First-principles data

formula, space group, case, method, remark, surface energy [J/m²], lab value
Au1 N1 Zr2, Cmcm, (010) face, r²SCAN, -, 1.73, -
Co3 Cs1 O6, P6₃/mcm, (0001) face, r²SCAN, may be polar, 0.72, -
Ba2 Ca3 N6 Si2, C2/m, (001) face, r²SCAN, may be polar, 1.70, -
B4 Hf2 N3 Sc3, P6₃/mmc, (101̄6) face, r²SCAN, -, 2.58, -
Ge1 Lu12 O42 Si1 Zr10, Cm, (110) face, r²SCAN, -, 1.35, -
Al3 Ho1, R3̄m, (101̄4) face, r²SCAN, -, 1.34, -
In1 Ru2 Ta1, Fm3̄m, (110) face, r²SCAN, -, 2.33, -
MnFe3Co4, Im-3m, (211) surface, r²SCAN, -, 2.91, -
alpha-PbO2, Pbcn, (110) surface, r2SCAN+rVV10, -, 1.13, -
CaO (calcia), P6₃/mmc, (101̄0) face, r²SCAN, -, 1.09, "CaO (Fm-3m): mean surface energy = 1.31 J/m² (296 K, total surface energy, heat of solution)"
B2 Co5 Ge1 Zr2, P4/mbm, (110) face, r²SCAN, -, 2.14, -
As2 Cs24 Sn7 Te23, P1, (010) face, r²SCAN, -, 0.19, -